DFT results

We ran DFT-HSE06 on a Mg_Si-B_Si pair in low quartz (SiO₂) (remark: the host may rearrange around B_Si–Mg_Si(+2); another spin is within 0.1 eV) and found that its net spin magnetic moment m_s at defect charge +2 is 3 μ_B.

When the Hᵢ defect in Y₆SeO₁₂ (R3̄) is calculated with DFT-HSE06, the (+/-) CTL above the VBM is 2.53 eV and the (+/-) CTL below the CBM is 1.39 eV.

When the F_Se defect in Ag₂CdSiTeSe₃ (Cm) (site at 0.85 0 0.7, multiplicity 2, Wyckoff letter a) is calculated with DD-RSH-CAM, the (+/0) CTL above the VBM is 1.50 eV and the donor ionization energy (+/0) is 0.02 eV.

We ran DFT-HSE06 on the Cl_O defect in InO (I4/mmm) and found that its (+/0) CTL above the VBM is 1.61 eV and its donor ionization energy (+/0) is 0.02 eV.